First-principles data

When trigonal zinc fluorogermanate [P-31c, no. 163] is calculated with DFT-HSE06 (remark: doubtful: it includes the strain energy of another functional's geometry), the enthalpy of formation is -2.5 eV atom⁻¹.
When Hg2SeTe [I212121] is calculated with SCAN+rVV10 (remark: doubtful: it includes the strain energy of another functional's geometry), the enthalpy of formation is -0.1 eV atom⁻¹.
We ran DFT-PBEsol on tetragonal K2CdSiTe4 [I-42m, no. 121] (I-42m order with 33% unlike pairs) and found that its relative energy taking the I-42m atomic ordering with 100% unlike-species pairs as zero is 64.89 meV/atom.
We ran DFT-r2SCAN on TiMo5Ir2 [P-4m2] (+1.5% uniaxial strain along [100]) and found that its lattice parameter c is 4.928 angstrom, its D_calc is 12.22 g/cm^3, its average nearest-neighbor distance is 2.543 angstrom, its smallest first-neighbour distance of molybdenum is 2.460 angstrom, its maximum first-shell bond length around molybdenum is 3.085 angstrom and its mean ε_trans is -0.349 %.